At the harmonic transition-state theory on r2SCAN+rVV10//rev-vdW-DF2 level, Zr(C₂H₄)Cl₃* → ZrCl₃* + C₂H₄* on D0₂₃ ZrAl₃(110) (Al-terminated) (remark: the same calculation in rev-vdW-DF2 missed its lab check on barriers) shows a log10(k1/s⁻¹), forward step, T = 200 °C of 0.3, a log10(k1/s⁻¹), forward step, T = 300 °C of 2.5, a log10(k1/s⁻¹), forward step, T = 400 °C of 4.2 and a log10 of the site-normalized backward rate constant in s⁻¹ at unit coverages, 300 °C of 8.0.

According to harmonic transition-state theory on rev-vdW-DF2, the reaction Ir(CH₂CHCH₂)(CO)₃* + O* → Ir(CH₂CHCH₂)(CO)₂* + CO₂* on the Ir(211) surface (remark: this method missed its lab check on barriers) has a 200 °C forward rate constant per site at unit coverages, log10(k/s⁻¹) of 4.5, a 300 °C forward rate constant per site at unit coverages, log10(k/s⁻¹) of 5.8, a 400 °C forward rate constant per site at unit coverages, log10(k/s⁻¹) of 6.8 and a log10 of the site-normalized backward rate constant in s⁻¹ at unit coverages, 300 °C of -5.1.

According to harmonic transition-state theory on r2SCAN+rVV10//rev-vdW-DF2, the reaction Al(C2H5)3* → Al(C2H5)2* + C2H5* on Al/Rh-terminated RhAl(110) precovered with 15.8 Al per nm² (1.01 nm² cell) (remark: the same calculation in rev-vdW-DF2 missed its lab check on clean surfaces' barriers; the surface itself rearranges; may be too fast, as any rise to the separated fragments isn't counted) has a log10(k1/s⁻¹), forward step, T = 200 °C of 12.2, a log10(k1/s⁻¹), forward step, T = 300 °C of 12.3, a log10(k1/s⁻¹), forward step, T = 400 °C of 12.3 and a log10 of the probability of reaction per surface impingement from the gas at 300 °C of 0.0.

At the harmonic transition-state theory on optB88-vdW//rev-vdW-DF2 level, the reaction CH3CH2I* → CH2CH2I* + H* on Ru(0001) precovered with 9.8 CO per nm² (1.02 nm² cell) (remark: the same calculation in rev-vdW-DF2 missed its lab check on clean surfaces' barriers; only an estimate, as no saddle converged; further bonds break past the saddle) shows a log10(k1/s⁻¹), forward step, T = 200 °C of -0.5, a log10(k1/s⁻¹), forward step, T = 300 °C of 1.7 and a log10(k1/s⁻¹), forward step, T = 400 °C of 3.2.